Computed values

- Nb$_{3}$CrFe$_{8}$ (space group Cm), ruthenium-for-iron substitution (site 1 of 4), 1 in 24: PET-OMat-S (machine-learned potential) substitution energy 0.14 eV
- TaSi$_{3}$C$_{4}$ (space group Amm2), niobium-for-tantalum substitution, 1 in 4: r2SCAN+SOC (remark: doubtful: it includes the strain energy of another functional's geometry) substitution energy 0.15 eV
- Ga$_{6}$N$_{3}$P$_{2}$As (space group C222), selenium-for-phosphorus substitution, 1 in 4: r2SCAN+D4 (remark: doubtful: it includes the strain energy of another functional's geometry) substitution energy 0.80 eV
- Sc2C (space group P-3m1), Ti substituting for Sc, 1 in 18: HSE06 hybrid DFT substitution energy 0.13 eV
- Hf$_{2}$ZrNbS$_{8}$ (space group P3m1), chlorine-for-sulfur substitution (site 1 of 8), 1 in 32: r2SCAN+D3(BJ)-ATM substitution energy 0.00 eV
- Rb$_{2}$AuCl (space group R$\bar{3}$m), selenium-for-chlorine substitution, 1 in 7: PET-OMat-S (machine-learned potential) substitution energy 2.52 eV
- Y$_{4}$IrTe$_{3}$ (space group Cmmm), lanthanum-for-yttrium substitution (next to 2 Ir and 4 Te), 1 in 16: HSE06 hybrid DFT substitution energy -0.42 eV
- Cd$_{5}$ZnSe$_{6}$ (space group P1), gold-for-cadmium substitution (site 1 of 5), 1 in 10: BEEF-vdW (remark: doubtful: it includes the strain energy of another functional's geometry) substitution energy 2.10 eV
- fluorite-type PtSn$_{2}$ (space group Fm$\bar{3}$m), antimony-for-tin substitution, 1 in 16: r2SCAN+SOC (remark: doubtful: it includes the strain energy of another functional's geometry) substitution energy 0.46 eV
- IrGe$_{2}$ (space group Fm$\bar{3}$m), antimony-for-germanium substitution, 1 in 16: DFT (PBEsol) substitution energy 0.28 eV
- orthorhombic magnesium metasilicate perovskite, selenium-for-oxygen substitution (4-fold site), 1 in 24: DFT-LDA (remark: doubtful: it includes the strain energy of another functional's geometry) substitution energy 8.98 eV
- GaAl$_{2}$PSb$_{2}$ (space group P3m1), zinc-for-aluminum substitution (next to 4 Sb), 1 in 18: SevenNet-0+D3(BJ) (machine-learned potential) substitution energy 0.11 eV
- AuAg2 (space group Fddd), Ga substituting for Au, 1 in 8: HSE06 hybrid DFT (remark: doubtful) substitution energy -0.13 eV
- LaIrSn (space group P31m), zinc-for-tin substitution, 1 in 9: PET-OMAD-S (machine-learned potential) substitution energy 0.84 eV
- Ruddlesden–Popper Ca$_{3}$Mn$_{2}$O$_{7}$ (space group Cmc2$_{1}$), chromium-for-manganese substitution, 1 in 8: r2SCAN+rVV10 (remark: not the ground state) substitution energy -0.10 eV
- yttrium tetraboride (YB$_{4}$) (space group P4/mbm), bromine-for-boron substitution (site 2 of 3), 1 in 32: PET-OMAD-S (machine-learned potential) substitution energy 5.84 eV